First-principles data

- Cu2CdGeS2Te2 (space group Ama2): WC density of states within about 0.4 eV of the Fermi level 0.141 states/eV per atom
- TiWSi2C4 (space group P3m1), ordering with P3m1 symmetry, 40% of pairs unlike: LDA (remark: doubtful: the average over energy may be far from the value at the Fermi level itself, and can even change the other way) density of states within about 0.4 eV of the Fermi level 0.272 states/eV per atom
- Ni6CoFe (space group Cmcm), under biaxial strain of -0.5% in the (010) plane: PBEsol density of states within about 0.4 eV of the Fermi level 1.100 states/eV per atom, spin polarisation near the Fermi level -64.49 %, largest spin moment on one atom 2.805 μB, energy relative to the unstrained cell 0.432 meV/atom, mean in-plane stress, positive in tension -1.362 GPa
- CrLaO4 (space group I41/a), FM spin arrangement: TASK density of states within about 0.4 eV of the Fermi level 0.351 states/eV per atom, spin polarisation near the Fermi level 100 %, largest spin moment on one atom 1.118 μB